{"compound": "Hf3CN2", "space_group": "P-3m1", "system": "Zr_Hf defect (next to 6 N), biaxially strained by +0.8% in the (0001) plane ({111} in cubic notation), 16.7% replaced by zirconium", "method": "DFT-PBEsol", "DOS within ~0.4 eV of EF [states/eV per atom]": 0.270}